{"formula": "fcc Ir(100) after random deposition of 7.6 N atoms per nm² and a subsequent anneal", "case": "averaged over 2 independent structures, in-plane cell area 118 Å²", "xc": "r2SCAN meta-GGA", "average Ir–N bond length between deposited atoms and the substrate [Å]": 1.92}